Simulation summary

Within HISS, MnAgZn (P4/nmm) is found to have an electronic DOS in a window of about ±0.4 eV centered on the Fermi energy of 0.335 states/eV per atom.

Within r²SCAN, a neutral Ge interstitial in SrAg2GaGe (I4mm) (25-atom cell) is found to have a maximum host-atom displacement Δr_max of 2.347 Å.

Within LDA, a neutral Ag-site vacancy (site 4 of 5) in NiAg5Cu6Sn4 (Pm, no. 6) (32-atom supercell, referenced to the pure elements) (remark: doubtful: it includes the strain energy of another functional's geometry) is found to have a ΔEf of 0.5 eV.

A (010) slab of Co3PdNi (Cmcm, no. 63) (11.2-Å-thick slab) was studied in LDA, where its work function Φ equals 4.9 eV.

Within PBEsol, Sc2AgAuSn2S8 (Imm2) is found to have a polycrystalline transverse sound velocity of 2.174 km/s and a Debye temperature (elastic) of 262.1 K.

Within PET-MAD-S 1.6+D3(BJ) (machine-learned potential), a neutral Ga-site vacancy (site 1 of 6) in ordered In0.125Ga0.75Al0.125Sb (P1, no. 1) (32-atom supercell, referenced to the pure elements) is found to have a ΔEf of 2.3 eV.

Within r²SCAN+D3(BJ), a neutral O self-interstitial in TeP2O6F2 (P-3, no. 147) (supercell of 33 atoms) is found to have a calculated largest energy gap near the Fermi level of 3.952 eV and a calculated energy gap between occupied and unoccupied states of 3.952 eV.

The (100) surface of Au4GaSnSb2 (I4/mmm) (11.2 Å film) was studied in r²SCAN, where its surface energy per unit area equals 0.4 J/m^2.

A (110) slab of Hf4CuZn3 (P4/mmm, no. 123) (4.6-Å-thick slab) was studied in HSE06 (remark: doubtful), where its electronic DOS in a window of about ±0.2 eV centered on the Fermi energy equals 0.587 states/eV per atom.

Within LDA, InBi3SSeTe4 (Cm) (remark: doubtful: the gap is so narrow that the bands may be inverted) is found to have a conduction-band effective mass of 0.18 m_0.

A (100) slab of CaAl4 (I4/mmm, no. 139) (6.4-Å-thick slab) was studied in HSE06, where its electronic DOS in a window of about ±0.2 eV centered on the Fermi energy equals 0.420 states/eV per atom.

Within r²SCAN+D3(BJ)-ATM, N substituting for S (site 4 of 4) in RbSbS2 (P-1) (1 in 16) is found to have a calculated largest energy gap near the Fermi level of 1.390 eV and a calculated energy gap between occupied and unoccupied states of 0.583 eV.

Substitutional Ni on the Co site in Y2CoAg (P4/mmm, no. 123) (on 1 of 8 sublattice sites) was studied in PBEsol, where its lattice parameter a equals 3.363 Å, its lattice constant c equals 7.235 Å, its avg. dopant–NN distance (8 neighbors) equals 2.887 Å and its volume change per atom equals 0.001 %.

Within MS0, a (11-20) slab of MgBeZnTe3 (P3m1, no. 156) (8.5-Å-thick slab) is found to have an electron affinity χ of 3.0 eV.

Within r²SCAN, a neutral Ir-site vacancy in Hf2Cr3Ir (P63/mmc, no. 194) (supercell of 36 atoms) is found to have a mean outward displacement of first-shell atoms from the defect site of -0.024 Å and a maximum host-atom displacement Δr_max of 0.072 Å.

Within r²SCAN+rVV10, substitutional Pb on the Ge site (site 1 of 2) in Ge3Te4 (R-3m, no. 166) (on 1 of 12 sublattice sites) is found to have an avg. dopant–NN distance (6 neighbors) of 3.048 Å.